First-principles data

alpha-SmB₃O₆, calculated at 300 K
functional: r2SCAN
lattice thermal conductivity: 4.9 W/(m·K)
isotopically pure lattice thermal conductivity: 5.0 W/(m·K)
phonon thermal conductivity κph in grains of size 100 nm: 4.1 W/(m·K)
phonon thermal diffusivity Dph: 2.1 mm²/s
CV: 2.37 MJ/(m³ K)
heat-capacity-weighted anharmonic phonon linewidth as a percentage of frequency: 1.8

orthorhombic HfZnGaAl (Pmmm, orthorhombic)
functional: r2SCAN
ρ (I ∥ a) at 300 K: 6.6 μΩ cm
electrical resistivity along the b axis at 300 K: 7.5 μΩ cm
electrical resistivity along the c axis at 300 K: 7.1 μΩ cm

orthorhombic Cs₂Te (Pnma, orthorhombic)
functional: r2SCAN and r2SCAN+rVV10
highest polar LO phonon frequency: 112 1/cm

triclinic BaSrSi₄O₄N₄ (P1, triclinic)
functional: r2SCAN
remark: signs depend on the cell's orientation
d11 coefficient: -0.1 pC/N
d12 coefficient: -0.7 pC/N
d13 coefficient: 1.0 pC/N
d14 coefficient: 0.4 pC/N
d15 coefficient: -6.5 pC/N
d16 coefficient: 5.1 pC/N

tetragonal PdBi₂
functional: r2SCAN+rVV10
per-axis rms displacement of Pd atoms from equilibrium at 298 K: 0.149 angstrom
per-axis rms displacement of Bi atoms from equilibrium at 298 K: 0.125 angstrom

tetragonal SrCdBi₂ (I4/mmm, tetragonal), holes
functional: HSE06 with spin–orbit coupling
absolute Seebeck coefficient S(T = 300 K) at doping level N = 1e+18 cm⁻³: -107 μV/K
absolute Seebeck coefficient S(T = 300 K) at doping level N = 1e+19 cm⁻³: -106 μV/K
absolute Seebeck coefficient S(T = 300 K) at doping level N = 1e+20 cm⁻³: -79 μV/K
absolute Seebeck coefficient S(T = 300 K) at doping level N = 1e+21 cm⁻³: 42 μV/K

ThCr2Si2-type LaPd₂As₂
functional: r2SCAN
first moment of the normalized lanthanum partial phonon density of states: 95 1/cm
first moment of the normalized palladium partial phonon density of states: 87 1/cm
first moment of the normalized arsenic partial phonon density of states: 156 1/cm

orthorhombic TaPd₂ (Immm, orthorhombic)
functional: r2SCAN
dω/dP of the highest-frequency phonon: 1.8 cm-1/GPa
Grüneisen parameter γi of the highest-wavenumber mode: 1.94
minimum mode Grüneisen parameter for frequencies at or above 50 cm-1: 1.8
bulk modulus of elasticity: 221 GPa